Computed values

With DFT-PBEsol, we obtain for the (101) surface plane of tetragonal copper gallium telluride (CuGa$_2$Te$_4$) (I$\bar{4}$2m) (15.5 Å film) a specific surface energy of 0.44 J/m^2.
Calculations on the (010) surface plane of orthorhombic ScZnSn intermetallic (Pnma) (4.3 Å film) with MACE-MPA-0 (machine-learned potential) yield a specific surface energy of 0.81 J/m^2.
With DFT-HSE06, we obtain for the (100) surface plane of orthorhombic beryllium mercury zinc sulfide (BeHgZnS$_3$) (Imm2) (5.6 Å film) a specific surface energy of 0.42 J/m^2.
Calculations on the (100) surface of CsCuS (Cmcm) (10.5 Å film) with DFT-HSE06 yield a specific surface energy of 0.23 J/m^2.
With DFT-PBEsol, we obtain for the (110) surface plane of monoclinic magnesium yttrium telluride (MgY$_2$Te$_4$) (C2/m) (12.2 Å film) a specific surface energy of 0.55 J/m^2.
With DFT-r2SCAN, we obtain for the (001) surface plane of orthorhombic CaGaAl$_2$ intermetallic (Pnma) (5.6 Å film) a specific surface energy of 0.93 J/m^2.
Calculations on the (100) surface plane of tetragonal barium platinum silicide (BaPt$_4$Si$_4$) (I4/m) (4.2 Å film) with DFT-HSE06 (remark: doubtful: it includes the strain energy of another functional's geometry) yield a specific surface energy of 1.23 J/m^2.
Calculations on the (11$\bar{2}$0) surface plane of hexagonal TaNiGa intermetallic (P$\bar{6}$m2) (8.2 Å film) with DFT-r2SCAN yield a specific surface energy of 2.28 J/m^2.
With DFT-PBEsol, we obtain for orthorhombic In$_3$N$_2$P(100) surface (Imm2) (5.6 Å film) a specific surface energy of 1.03 J/m^2.
With AM05, we obtain for the (010) surface of Ta3W2Mo (Cmmm) (6.8 Å film) (remark: doubtful: it includes the strain energy of another functional's geometry) a specific surface energy of 3.36 J/m^2.
With DFT-PBEsol, we obtain for the (11$\bar{2}$0) surface plane of trigonal magnesium beryllium selenide (MgBeSe$_2$) (P3m1) (11.6 Å film) a specific surface energy of 0.31 J/m^2.
Calculations on orthorhombic Al$_2$GaHf$_3$NiPd$_2$(010) surface (Amm2) (6.1 Å film) with DFT-PBEsol yield a specific surface energy of 2.21 J/m^2.
With EAM (force field), we obtain for the (100) surface plane of monoclinic TaW$_5$ intermetallic (C2/m) (19.0 Å film) a specific surface energy of 2.94 J/m^2.
With DFT-HSE06, we obtain for the (010) surface plane of orthorhombic Sr$_3$Mg$_2$Au$_3$Sn intermetallic (Amm2) (6.7 Å film) (remark: doubtful: it includes the strain energy of another functional's geometry) a specific surface energy of 0.76 J/m^2.
With r2SCAN+rVV10, we obtain for the (110) surface of LiTaCoGa (F-43m) (10.3 Å film) a specific surface energy of 2.46 J/m^2.
Calculations on the (100) surface plane of tetragonal cesium silver bismuth chloride (Cs$_2$AgBiCl$_6$) (I4/m) (11.3 Å film) with DFT-HSE06 (remark: doubtful: it includes the strain energy of another functional's geometry) yield a specific surface energy of 0.21 J/m^2.
Calculations on orthorhombic BaClO$_2$Sb(100) surface (Cmcm) (11.6 Å film) with r2SCAN+D3(BJ) yield a specific surface energy of 0.98 J/m^2.
Calculations on the (001) surface plane of cubic palladium bismuth telluride (PdBiTe) (P2$_1$3) (6.6 Å film) with DFT-PBEsol yield a specific surface energy of 0.53 J/m^2.
Calculations on the (110) surface plane of tetragonal MgGa$_2$ intermetallic (I4/mmm) (6.4 Å film) with PBEsol+D3(BJ) (remark: doubtful: it includes the strain energy of another functional's geometry) yield a specific surface energy of 1.01 J/m^2.
With BLYP, we obtain for the (100) surface plane of orthorhombic hafnium ruthenium silicide (HfRuSi) (Pnma) (6.4 Å film) (remark: doubtful: it includes the strain energy of another functional's geometry) a specific surface energy of 2.17 J/m^2.
Calculations on the (101) surface plane of tetragonal Ti$_4$CuBi$_2$ intermetallic (I4/mcm) (6.5 Å film) with DFT (LDA) (remark: doubtful: it includes the strain energy of another functional's geometry) yield a specific surface energy of 1.63 J/m^2.
Calculations on the (11$\bar{2}$0) surface plane of trigonal iridium nickel antimonide (IrNi$_2$Sb$_6$) (P$\bar{3}$1m) (6.6 Å film) with DFT-PBEsol yield a specific surface energy of 1.21 J/m^2.
Calculations on the (001) surface plane of monoclinic scandium gallium oxide (ScGaO$_3$) (C2/c) (10.6 Å film) with HISS (remark: doubtful: it includes the strain energy of another functional's geometry) yield a specific surface energy of 1.48 J/m^2.
Calculations on the (110) surface plane of monoclinic Mg$_3$PdZn intermetallic (C2/m) (8.7 Å film) with MS-B86bl (remark: doubtful: it includes the strain energy of another functional's geometry) yield a specific surface energy of 0.90 J/m^2.
With DFT-r2SCAN, we obtain for the (100) surface plane of tetragonal SrAg$_2$Bi$_2$ intermetallic (P4/nmm) (4.7 Å film) a specific surface energy of 0.50 J/m^2.
With PET-OMAD-S (machine-learned potential), we obtain for the (100) surface plane of monoclinic hafnium titanium nitride (Hf$_5$TiN$_5$) (C2/m) (4.7 Å film) a specific surface energy of 3.02 J/m^2.
With DFT-r2SCAN, we obtain for the (001) surface plane of orthorhombic titanium chromium nitride (Ti$_3$Cr$_2$N$_5$) (Immm) (21.9 Å film) a specific surface energy of 2.76 J/m^2.
With optB88-vdW, we obtain for the (11$\bar{2}$0) surface plane of trigonal Co$_3$AgCu$_2$ intermetallic (P3m1) (5.1 Å film) (remark: doubtful: it includes the strain energy of another functional's geometry) a specific surface energy of 2.01 J/m^2.
With PET-OMat-S (machine-learned potential), we obtain for the (110) surface plane of tetragonal CoNiCu$_3$Al$_5$ intermetallic (P4mm) (8.2 Å film) a specific surface energy of 1.27 J/m^2.
With DFT-r2SCAN, we obtain for the (001) surface of Au4Cu4Ge (I4/mmm) (3.8 Å film) a specific surface energy of 1.20 J/m^2.
Calculations on the (110) surface plane of tetragonal TaNbCrRu intermetallic (P4mm) (4.4 Å film) with MACE-MPA-0 (machine-learned potential) yield a specific surface energy of 2.11 J/m^2.
Calculations on the (11$\bar{2}$0) surface plane of trigonal sodium rhodium sulfide (NaRhS$_2$) (P$\bar{3}$m1) (9.0 Å film) with rSCAN (remark: doubtful: it includes the strain energy of another functional's geometry) yield a specific surface energy of 1.11 J/m^2.